At the PBE0-D3(BJ)//ωB97X-D3(BJ) level, the Mo(N(CH3)2)3(SiHCl2) + HN(CH3)2 product channel of the gas-phase Mo(N(CH3)2)4 + SiH2Cl2 reaction (remark: not checked against measurements; part of the path wasn't followed, so the barrier may be higher) shows a TS enthalpy at 298 K relative to separated reactants (singlet pathway, step 1 of 2) of 59.7 kJ mol⁻¹. At the ωB97M-V//ωB97X-D3(BJ) level, the formation of MoH2(CH2CHCHCH2)2 from Mo(CH2CHCHCH2)2 and H2 by gas-phase oxidative addition (remark: this method missed its lab check on activation energies; a lower saddle may exist) shows an enthalpy change from the isolated reactants to the transition state of step 2 of 2 on the S = 1 surface at 298 K of 14.2 kJ mol⁻¹. According to PBE0-D3(BJ)//ωB97X-D3(BJ), the gas-phase reaction RuCp2 + Si(OCH3)(OSiH3)3 → Ru(CH3O)Cp + Si(OSiH3)3(cyclo[CHCHCHCHCH]) (second reactant: a molecular model of a methoxy group; surface modeled: silica) (remark: not checked against measurements; another of the model's groups binds in the highest saddle, which may lie too low; a lower saddle may exist) has a TS enthalpy at 298 K relative to separated reactants (singlet pathway, step 1 of 2) of 221.5 kJ mol⁻¹. At the PBE0-D3(BJ)//ωB97X-D3(BJ) level, vapor-phase BCl3 addition to OsO4 producing OsO3(BCl2O)Cl (remark: not checked against measurements; DFT didn't confirm the whole path) shows a TS enthalpy at 298 K relative to separated reactants (singlet pathway, step 1 of 2) of 24.9 kJ mol⁻¹.